Calculated properties

Task: estimate the r2SCAN-D4//ωB97X-D3(BJ) result for the protolytic elimination of HCl from Hf(NH2)3Cl + NH3 to form Hf(NH2)4 in the gas phase (remark: the same calculation in ωB97M-V missed its lab check on transition metals' reaction enthalpies).
Answer: ΔH of reaction at 298 K 114.0 kJ/mol

Q: What does HSE06 ΔSCF on r2SCAN+rVV10 geometries give for a C atom (in C5HF6O2; bonded to O and 2 C; one of 2 alike) of reacted hexafluoroacetylacetone (enol) (split into C5HF6O2 (on In) and H (on O)) on fluorinated bixbyite In2O3(111) slab with 3.4 bridge-site F atoms per nm² of surface (θ = 0.56 nm⁻²) (remark: not checked against measurements; other products may be lower; less sure, as electrons probably drifted into a level that the hole pulls down)?
A: The core-level C 1s binding-energy shift (relative to C bonded to O and 2 C in gaseous Hhfac, a mean over 2 such atoms) is -1.29 eV.

Task: estimate the RPBE on r2SCAN geometries result for vacancy-mediated migration of Au in molybdenum monocarbide (MoC) [P-6m2] (at a C lattice site with a paired C vacancy, rich limits bounded by the pure elements or by spontaneously forming vacancies, no competing compounds included) (remark: the same calculation in r2SCAN missed its lab check; an upper bound; diffusion in real samples may be far faster).
Answer: activation energy of diffusion with equilibrium vacancies, Mo-rich 3.56 eV and activation energy of diffusion with equilibrium vacancies, C-rich 3.93 eV

Q: What does r2SCAN+rVV10 give for CH2 adsorbed on α-cristobalite SiO2(101) with 2.4 OSiMe3 and 2.4 OH per nm² (coverage 0.61 per nm², reacted: C2H5 (with CH3 from the surface, on Si)) (remark: not checked against measurements; one of several forms of this termination; other products may be lower)?
A: The reactive adsorption energy from the gas (negative if exothermic) is -4.23 eV.

Task: estimate the r2SCAN on HSE06 geometries result for Ta(Hf)-Al(Hf) in hafnia (HfO2) [Pca2_1] (charge +1, spin 1/2, about C1 symmetry, nucleus: O with 1 Al at 1.96 Å and 2 Hf at 2.04 to 2.17 Å, 2.4 Å from the atom with the most spin) (remark: the electron may be partly the host's own; in a test radical the isotropic part was over 25% off the all-electron value).
Answer: isotropic part of the ¹⁷O hyperfine tensor -38.0 MHz and ¹⁷O dipolar hyperfine coupling T (A∥ = a_iso + 2T) -30.4 MHz

Q: What does DD-PBE0 on HSE06 geometries give for C on Al's site next to Mg on Al's site in α-Al2O3 [R-3c] (charge +3, spin 3/2, about C1 symmetry, nucleus: O with 3 Al at 1.87 to 2.01 Å, 2.75 Å from the atom with the most spin) (remark: the ground state is unsure)?
A: The isotropic part of the ¹⁷O hyperfine tensor is -20.6 MHz, the ¹⁷O dipolar hyperfine coupling T (A∥ = a_iso + 2T) is -39.2 MHz, the ¹⁷O quadrupole coupling constant is -12.0 MHz and the atomic spin population (Voronoi partitioning) is 0.761 electrons.

Q: What does r2SCAN give for Zn at the Σ5 (001) twist grain boundary in fcc Ir (solute at the most compressed Ir site of the GB, 1 atom per 0.74 nm²) (remark: this method missed its lab check)?
A: The solute segregation energy, referenced to a substitutional site in bulk Ir (negative values favour segregation) is -0.11 eV.

Q: What does RPBE on r2SCAN geometries give for the Ga(Al) defect in ruthenium aluminide (RuAl) [Pm-3m] (remark: not checked against measurements)?
A: The solution energy of Ga relative to bulk Ga and bulk Al is 0.73 eV.

Task: estimate the r2SCAN+rVV10 with HSE06 band edges result for the Sb(Cd) defect in zinc-blende cadmium telluride (growth conditions chosen to minimise the dopant's formation energy, chemical potentials of 0 eV (Sb) and -0.81 eV (Cd) referenced to the elements) (remark: not checked against measurements).
Answer: energy of formation for net charge +2 with the electron chemical potential at the VBM 0.32 eV, energy of formation for net charge +1 with the electron chemical potential at the VBM 0.36 eV, energy of formation for net charge -1 with the electron chemical potential at the VBM 3.30 eV, energy of formation for net charge -2 with the electron chemical potential at the VBM 5.16 eV and defect formation energy with EF halfway between the VBM and CBM 1.14 eV

Q: What does PW6B95-D3(BJ)//ωB97X-D3(BJ) give for the insertion reaction BCl3 + SiHCl → BCl2SiHCl2 in the gas phase?
A: The ΔH of reaction at 298 K is -190.0 kJ/mol.

Task: estimate the optB88-vdW//rev-vdW-DF2 result for the reaction AlH(CH3)2* → AlH(CH3)* + CH3* on Al/Sc-terminated Al3Sc(111) precovered with 2.5 acac per nm² (2.03 nm² cell, acac: acetylacetonate) (remark: the same calculation in rev-vdW-DF2 missed its lab check on clean surfaces' barriers; the clean surface's cell may differ in width).
Answer: transition-state energy relative to that on the clean surface, both referenced to the gas phase 0.11 eV

Task: estimate the PBEsol result for the band of the N-H stretch of weakly hydrogen-bonded NH bonded to two Si (the higher in wavenumber of 2 such; one mode per cell) at the reacting site before the step N-HfCl3* + NH3 → N-HfCl2(NH2)* + HCl (earlier: HfCl4 binds at N-H and loses Cl as HCl) on β-Si3N4(0001) with 6.0 NH2/nm² and 6.0 NH/nm² (slab model with a cell area of 1.5 nm²) (remark: not checked against measurements).
Answer: infrared intensity I⊥ (per cell, field perpendicular to the surface plane) 15 km/mol

Q: What does rev-vdW-DF2 give for an ordered monolayer of the alcohol C10H5F17O (R-OH → RO* + H*, R = 1H,1H,2H,2H-perfluorodecyl, H* on a surface anion) on clean AlN(10-10) surface (remark: this kind of calculation missed its lab check)?
A: The most favourable monolayer density in terms of energy per molecule (of 2.16, 2.59 and 3.24) is 2.16 molecules/nm².

Task: estimate the RPBE//rev-vdW-DF2 result for OH adsorbed on Mo(110) precovered with 6.2 I per nm² (1.12 nm² cell) (remark: the same calculation in rev-vdW-DF2 missed its lab check on clean surfaces).
Answer: formation energy with H2O(g) and H2(g) as reference states -0.40 eV and adsorption energy penalty vs. the clean surface (positive = weaker binding) 0.48 eV

Q: What does r2SCAN+rVV10 on r2SCAN geometries give for an extra La atom in amorphous ZrSiO4 (mean over cells' lowest sites) (remark: not checked against measurements; a learned potential made the glass; charge or spin leaves the guest in some cells)?
A: The trap level Et − Ev (3+/2+) is 3.02 eV.

Q: What does G0W0@ωB97X-D3(BJ)//ωB97X-D3(BJ) give for gaseous MoCl2(NMe2) (name: dichloro(dimethylamido)molybdenum) (remark: not checked against measurements)?
A: The electron binding energy of occupied level 1, numbered downward from the highest with degenerate levels taken together is 8.3 eV, the electron binding energy of occupied level 2, numbered downward from the highest with degenerate levels taken together is 8.8 eV, the electron binding energy of occupied level 3, numbered downward from the highest with degenerate levels taken together is 8.9 eV, the electron binding energy of occupied level 4, numbered downward from the highest with degenerate levels taken together is 9.8 eV, the electron binding energy of occupied level 5, numbered downward from the highest with degenerate levels taken together is 11.3 eV and the electron binding energy of occupied level 6, numbered downward from the highest with degenerate levels taken together is 11.5 eV.

Q: What does r2SCAN on HSE06 geometries give for the Si(i) defect in β-silicon carbide (3C polytype, charge +2, spin 1, about C3v symmetry, nucleus: Si with 4 C at 1.83 Å and 6 Si at 2.38 to 2.40 Å, part of the defect and with the most spin) (remark: the ground state is unsure; the cell is far too small for this state; the isotropic part lacks core polarization)?
A: The ²⁹Si a_iso is -3.15 MHz and the b(²⁹Si) (A∥ = a + 2b) is 1.17 MHz.

Task: estimate the RPBE on r2SCAN geometries result for B on Zr's site in amorphous ZrB2 (mean over sites) (remark: not checked against measurements; a learned potential made the glass).
Answer: substitution energy with bulk B and bulk Zr as reference states 3.38 eV

Q: What does r2SCAN+rVV10 give for the reaction In-O + H2S → In-SH + H-O of one molecule with one In-O bond in amorphous InGaZnO4 (at one 2.07 Å bond picked for a low transition state and for a low product, with the attacked In bonded to 5 O, and the leaving O to 1 Zn, 2 Ga and 1 In at angles of 93°, 117° and 129° to the bond) (remark: a learned potential made the glass; other bonds change too; the molecule splits at another bond first; the attacked bond doesn't fully break)?
A: The zero-point vibrational energy correction to the reaction energy (isolated molecule and bare glass as reactants) is 0.18 eV.

Task: estimate the r2SCAN+rVV10 result for the band of the C-C stretch of CH bonded to two C and Co (mixed with the bend of CH bonded to two C and Co; the higher in wavenumber of 2 such; 2 modes per cell) at the reacting site after the step CoCp(CO)2 → Co(C5H5)(CO)* + CO* on bare Rh(111) (1.0 nm² cell) (remark: the product may have lower forms).
Answer: average interatomic distance in the bonds that stretch 1.426 angstrom, Cartesian force constant of the bonded pair projected onto the bond axis 27.7 eV/Å² and participation of the named motion in the band 77 %

Q: What does r2SCAN give for indium(III) arsenide (InAs) [F-43m] ((111)[11-2] shear test under a steady hydrostatic tensile preload of 2 GPa, otherwise free to deform, stress and strain zeroed after preloading)?
A: The Cauchy shear stress at 42% shear strain is 4.20 GPa, the Cauchy shear stress at 45.5% shear strain is 4.15 GPa and the Cauchy shear stress at 49% shear strain is 4.03 GPa.

Q: What does r2SCAN give for Si(i)-Ge(Si) in silicon-I (N↑ − N↓ equivalent to 0 μB at q = +2 and 1 μB at q = +1) (remark: one charge is never the lowest (negative U))?
A: The mass-weighted structural difference ΔQ = (Σ mi ΔR_i²)^½ between charge states +2 and +1 is 2.86 amu^½ Å and the maximum ionic displacement between the +2 and +1 charge states is 0.47 angstrom.

Task: estimate the r2SCAN result for a Ge dangling bond backed by two Ge atoms and one Si atom near the interface of SiO2 on Si0.25Ge0.75(001) at its own lattice constant (0.5 Å into the Si0.25Ge0.75 from interface 2, total charge 0, reaction: Ge-H → bare Ge + H on a nearby anion) (remark: one path at one site in one model; only H's modes are counted; the same calculation in HSE06 missed its lab check).
Answer: zero-point energy contribution to the forward reaction barrier for hydrogen (¹H) -0.079 eV, zero-point energy contribution to the forward reaction barrier for deuterium -0.056 eV, zero-point contribution to the barrier of the back reaction with hydrogen -0.175 eV, zero-point shift of the backward barrier, ²H -0.124 eV, ZPE correction to ΔE_rxn with ordinary hydrogen (protium) 0.096 eV and zero-point energy contribution to ΔE of reaction, with deuterium 0.068 eV

Task: estimate the LAK on r2SCAN geometries result for an O atom (of a hydroxyl; neighbours Ga at 1.98 Å (which has 5 O), Zn at 2.08 Å (5 O), Zn at 2.25 Å (5 O); H at 0.983 Å; 0.98 Å from the defect) at interstitial H (charge +1; as a hydroxyl; nearest metals Zn at 2.5 Å, Ga at 2.5 Å, Zn at 2.5 Å, Zn at 2.6 Å and Ga at 2.8 Å) in amorphous Ga-Zn oxide (Ga:Zn = 1:1) (remark: such values missed their lab check; a learned potential made the glass; includes a lasting rearrangement of the glass).
Answer: ¹⁷O QCC (C_Q) -5.34 MHz and quadrupole asymmetry parameter η 0.63